near-interface V_O in a Hf0.5Zr0.5O2/SiO2/Si(001) heterostructure, 1.8 Å into the amorphous Hf0.5Zr0.5O2 from interface 3, the second interface of SiO2 with Hf0.5Zr0.5O2, at a site bonded to 1 Hf + 1 Si
functional: HSE06
remark: one site in one model; a metastable level; not converged with the cell's size; a lower structure may be missing; this method missed its lab check
+2/+1 CTL with respect to the VBM of Si: 0.77 eV
distance of the (+2/+1) trap level below E_C of Si: 0.35 eV
(+2/+1) charge transition level above the VBM of amorphous Hf0.5Zr0.5O2: 4.03 eV
E_CBM(a-Hf0.5Zr0.5O2) − ε(+2/+1): 1.27 eV
(+2/+1) charge transition level above the VBM of amorphous SiO2: 4.63 eV
E_CBM(a-SiO2) − ε(+2/+1): 2.84 eV

gas-phase electron-impact dissociative ionization e + AlH2Cl → AlHCl⁺ + H + 2e
functional: B2GP-PLYP-D3(BJ)//ωB97X-D3(BJ)
remark: not checked against measurements
thermochemical threshold at 0 K: 10.88 eV

sublimation Cu2(C9H19N2O)2(s) → Cu2(C9H19N2O)2(g) (C9H19N2O has SMILES CCOC(=NC(C)C)[N-]C(C)C), molecular crystal, space group P21/c, 2 formula units per primitive cell
functional: rev-vdW-DF2
remark: this method missed its lab check on differences between like compounds; this functional's sublimation energies depend on the pseudopotentials
static energy of sublimation ΔE_sub, phonons and molecular vibrations excluded: 150.5 kJ mol⁻¹
latent heat of sublimation at 298 K: 146.3 kJ mol⁻¹
static sublimation energy without molecular relaxation: 163.2 kJ mol⁻¹
molecular relaxation energy (gas-phase minimum minus isolated molecule at its crystal geometry): -12.7 kJ mol⁻¹

S/Ir(111) with 7.9 S atoms nm⁻² adsorbed on the originally clean surface, 0.76 nm² cell
functional: r2SCAN+rVV10
remark: from a provisional projection
avg. S-Ir ICOHP (fcc hollow, added S bonded to 3 Ir): -3.32 eV
average order of the S–Ir bonds as given by ICOBI for added sulfur occupying an fcc hollow and attached to 3 Ir: 0.52

β-gallium oxide, interstitial C atom, charge +3, spin 1/2, about Cs symmetry, nucleus: Ga with 6 O at 1.92 to 2.10 Å, 4.59 Å from the atom with the most spin
functional: HSE06
remark: this charge is never the stable one; the isotropic part lacks core polarization
gallium-69 hyperfine parameter along the principal axis of weakest coupling: 19.8 MHz
⁶⁹Ga principal hyperfine coupling constant (second largest in magnitude): 19.8 MHz
⁶⁹Ga A-tensor eigenvalue of largest magnitude: 22.9 MHz

Ti-site-substituted CaTiO3 in the perovskite structure (2 Sn per 8 f.u.), one quasi-random cell, stress-free, space group P21
functional: DD-PBE0 on r2SCAN+rVV10 geometries
remark: not checked against measurements
calculated E_g: 4.2 eV

Sr-site-substituted SrTiO3 in the perovskite structure (3 Ba per 4 f.u.), lowest arrangement found, (111) film at -2% biaxial strain, space group Pm, pseudocubic axes a ≤ b ≤ c
functional: PBEsol
remark: not checked against measurements; functionals disagree on how polar it is; for one orientation of the dopants; omits the quantum motion that keeps real SrTiO3 non-polar; includes local shifts around the defects
polar displacement parallel to a averaged over titanium sites: 0.067 Å
average polar displacement of Ti along b: 0.071 Å
average polar displacement of Ti along c: 0.071 Å

CH2C(CH)CH2 adsorbed on the Mo/N-terminated (001) surface of β-Mo2N
functional: r2SCAN+rVV10//rev-vdW-DF2
remark: the same calculation in rev-vdW-DF2 missed its lab check; the program warned about an electronic state
E_f (vs. CH4(g), H2(g)): 2.62 eV

gas-phase dissociative electron attachment e⁻ + i-C3F7I → CF3CFI + CF3⁻, parent molecule: heptafluoro-2-iodopropane
functional: r2SCAN-D4//ωB97X-D3(BJ)
remark: not checked against measurements
thermochemical threshold at 0 K: 1.86 eV

Mo5Si3 (pentamolybdenum trisilicide) (space group I4/mcm, tetragonal), Mo self-interstitial, having pushed one Si off its site
functional: LAK + defect scattering theory
remark: not checked against measurements; less reliable, as a host atom has left its site
direction-averaged residual resistivity per atomic percent in the dilute limit: 117 μΩ cm per at.%

intermediate in the aqueous cleavage of the Si-O bond of Si((CH2)3NH2)(OH)2-OSiH3 (a cluster model of a low-k film or a silane's monolayer) by OH⁻, 3 further explicit waters, etchant at 1 mol/L, associative path; at this point: adduct
functional: B3LYP-D4/C-PCM
r(Si–O_leaving): 1.788 Å

reaction SiN(CH3)2* → N(CH3)2* + Si* on Si/Ti-terminated C54-TiSi2(131) (axes a < b < c)
functional: rev-vdW-DF2
remark: not checked against measurements
energy change of the surface reaction, each species adsorbed on its own: 0.08 eV